DFT results

With DFT-LDA, we obtain for t-phase Hf0.5Zr0.5O2 (P42/nmc) with 3.12% Be (cation-site basis) and 1.56% compensating O vacancies (O-site basis) (clamped to the polar phase's (111) plane at -2% biaxial strain, in its own lowest orientation, one quasi-random Zr16Hf15BeO63 cell) (remark: not checked against measurements; the tetragonal cell is distorted, and is tetragonal only on average) a smallest of the three pseudocubic lattice parameters of 5.022 Å, an intermediate edge length of the pseudocubic cell of 5.033 Å and a max(apc, bpc, cpc) of 5.113 Å.

Calculations on antipolar orthorhombic (Pbca) HfO2 with Ca on 3.12% of the cation sites and compensating vacancies on 1.56% of the O sites (clamped to the polar phase's (001) plane at -2% biaxial strain, in its own lowest orientation, one quasi-random Hf31CaO63 cell) with r²SCAN+rVV10 (remark: not checked against measurements) yield a smallest of the three pseudocubic lattice parameters of 4.921 Å, an intermediate edge length of the pseudocubic cell of 5.131 Å and a max(apc, bpc, cpc) of 5.237 Å.

With r²SCAN+rVV10, we obtain for antipolar orthorhombic (Pbca) ZrO2 with La on 6.25% of the cation sites and compensating vacancies on 1.56% of the O sites, with the dopants filling adjacent cation planes in turn, normal to the polar phase's b axis (stress-free, Zr30La2O63 cell) (remark: not checked against measurements) a smallest of the three pseudocubic lattice parameters of 5.064 Å, an intermediate edge length of the pseudocubic cell of 5.126 Å and a max(apc, bpc, cpc) of 5.286 Å.

With DFT (PBEsol), we obtain for ZrO2 (polar orthorhombic Pca2₁) doped with Sr on 3.12% of the cation sublattice and charge-balanced by vacancies on 1.56% of O sites (clamped to the polar phase's (001) plane at -1% biaxial strain, in its own lowest orientation, one quasi-random Zr31SrO63 cell) (remark: not checked against measurements) a smallest of the three pseudocubic lattice parameters of 5.005 Å, an intermediate edge length of the pseudocubic cell of 5.129 Å and a max(apc, bpc, cpc) of 5.214 Å.